First-principles data

crystal & space group & system & functional & remark & result \\
\hline
AlN & P63mc & wurtzite structure, in shear on (10-10) along [0001], other stresses relaxed & DFT-r2SCAN & - & elastic strain energy per atom at a shear strain of 21% 170.6 meV per atom; elastic strain energy per atom at a shear strain of 24.5% 228.2 meV per atom \\
SnO2:Pb (P42/mnm, 4.17% of the Sn sublattice, [Pb] = 1.1×10²¹ cm⁻³) & - & periodic dopants in charge state q = 0, undoped lattice parameters from r2SCAN, w/o SOC & DFT-r2SCAN & not checked against measurements & electron–dopant coupling strength (RMS matrix element × cell volume, Δk = 0.65 Å⁻¹, 1.50 eV from the CB edge) 180 eV Å³ \\
antimony-doped R3m InGaZnO4 with a dopant concentration of 1.4×10²¹ cm⁻³ (11.1% of the gallium sites) & - & neutral impurities arranged periodically in a crystal with distinct Ga and Zn layers, at the pure host's r2SCAN lattice constants & DFT-r2SCAN & not checked against measurements & average linear lattice strain if the cell were allowed to relax 0.642 %; relative change in lattice parameter c on relaxing the cell 0.509 %; lattice strain perpendicular to the c axis upon cell relaxation 0.708 %; solute lattice expansion coefficient (linear strain per solute number density) 4.71 Å3; calculated strain-only band gap change ΔEg on doping -0.071 eV \\
clean CoSi2(111) surface with Si–Co–Si trilayer termination & - & Co atom (in C2CoNO3; bonded to N and 2 C, and to Si and Co of the surface) of reacted Co(CO)3(NO) (split into C2CoNO3 (on Co and Si) and CO (on Co)), surface coverage 0.91 nm⁻² & PBEsol ΔSCF on r²SCAN+rVV10 geometries & its lab check passed, but had no case like this; other products may be lower; less sure for a transition metal in a compound & cobalt 2p3/2 core-electron binding energy shift (ΔCEBE) from the same level in the substrate 1.35 eV \\
amorphous In-Ga-Zn oxide (In:Ga:Zn = 1:1:4) & - & In atom (neighbours O at 2.06, 2.14, 2.15, 2.16 and 2.36 Å; nearest metal Zn at 2.99 Å; 5.03 Å from the defect) at an O vacancy (charge +1; the missing O was bonded to 4 Zn; nearest metals Zn at 1.9 Å, Zn at 2.1 Å, Zn at 2.3 Å, Zn at 3.1 Å and In at 3.5 Å) & LAK on r²SCAN geometries & not checked against measurements; a learned potential made the glass; the isotropic part lacks core polarization; this form is never the stable one in HSE06 & A_iso(¹¹⁵In) 44.4 MHz; smallest-magnitude principal value of the ¹¹⁵In hyperfine tensor 43.1 MHz; A_mid(¹¹⁵In) (hyperfine principal value of intermediate magnitude) 43.5 MHz; A_max(¹¹⁵In) (hyperfine principal value of largest magnitude) 46.5 MHz \\
gas-phase dissociation SiH2(OEt)2⁺ → SiH(OEt)2 + H⁺ & - & - & ωB97M-V//ωB97X-D3(BJ) & not checked against measurements & 0 K dissociation energy 7.90 eV \\
otherwise saturated Cl/Si(001)-(2×1) surface & - & reaction SiCl4(g) → SiCl3* + Cl* (dissociative adsorption) at the two atoms of one dimer (bare Si and bare Si), slab area 2.36 nm² per cell & rev-vdW-DF2//r²SCAN+rVV10 & not checked against measurements & E(pre-reaction complex) − E(surface) − E(gas-phase reactant) -0.54 eV; reaction energy ΔEr with respect to the isolated reactants -1.98 eV \\
a-InGaZnO (In:Ga:Zn = 2:2:1) & - & O atom (neighbours Ga at 1.91 Å (which has 4 O), Zn at 2.02 Å (4 O), Zn at 2.05 Å (4 O), In at 2.15 Å (5 O)), sample 8, generated by quenching, no defect introduced & DFT-r2SCAN & not checked against measurements; a learned potential made the glass & ΔEB(O 1s, initial state) with respect to the pristine-film O average 0.91 eV \\
initially bare β-Si3N4(10-10), after replacing 0.8 N per nm² by 3 Cl each & - & 1.32 nm² cell & r²SCAN+rVV10 & a rebuilt layer, which a real surface needn't reach & N_broken (back bonds, per cell) 2 \\
gas-phase NbBr5···AlCl3 adduct formed prior to ligand exchange to NbBr4Cl and AlBrCl2 & - & total electron spin 0 & PBE0-D3(BJ)//ωB97X-D3(BJ) & not checked against measurements & enthalpy at 298 K with respect to the infinitely separated reactants -61.5 kJ mol⁻¹ \\
Li_i in amorphous WO3 & - & total charge +1, sample mean over the set of cells & DFT-r2SCAN & a learned potential made the glass & Bader net charge qB of Li at the initial site of the migration path 0.93 e; total magnetisation at the starting point of the migration path 0 μ_B; dNN(Li) in the initial state of migration 1.91 Å; elastic strain energy of the glass network at the start of migration -0.12 eV \\
the aqueous cleavage of the Si-H bond of Si(SiH3)3-H (a cluster model of silicon) by HF with H3O⁺ & - & 3 further explicit waters, etchant at 1 mol/L, its parts already together, direct path with no adduct & PBE0-D3(BJ)/SMD//B3LYP-D4 & this method missed its lab check & free energy of the pre-reaction complex with respect to the isolated reactants at 25 °C 32.0 kJ mol⁻¹; relative Gibbs free energy of the TS for Si–F formation, Si–H cleavage and 3 H transfers at 25 °C (separated reactants = 0) 113.5 kJ mol⁻¹; Gibbs free energy change from the separated reactants to the product complex at 25 °C -8.6 kJ mol⁻¹ \\